Calculated properties

At the r2SCAN+rVV10 level, the etch step (*O)3Si(OH) + H2O(g) → (*O)2Si(OH)2 + *OH (H2O breaking the Si-O back bond) on a-SiO2 with 2.1 OSiMe3/nm² and 2.1 OH/nm² (Si site with initial Si-O bond lengths of 1.60, 1.61, 1.62 and 1.65 Å, cleavage of the 1.65 Å bond, 1.45 nm² surface cell) (remark: one patch of a glass that a learned potential made; one site of one small amorphous model; charges from the smooth valence density) shows a sum of the Bader charges of the atoms from the gas phase at the TS of -0.04 e and a total Bader charge Q of the gas-derived atoms in the adsorbed-product structure of -0.14 e.
At the r2SCAN+rVV10 level, the etch step *AlF2 + HCl(g) → *AlF2-Cl + H (on 1 O) (HCl splitting its H-Cl bond) on amorphous Al2O3 surface with 7.2 fluorine atoms per square nanometer (starting site geometry: one Al bound to F (1.65 Å), F (1.72 Å), O (1.79 Å) and O (1.82 Å), cell area: 1.11 nm²) (remark: one patch of a glass that a learned potential made; one site of one small amorphous model; the surface is metastable, as it has a lower form; charges from the smooth valence density) shows a sum of the Bader charges of the atoms from the gas phase at the TS of -0.05 e and a total Bader charge Q of the gas-derived atoms in the adsorbed-product structure of -0.10 e.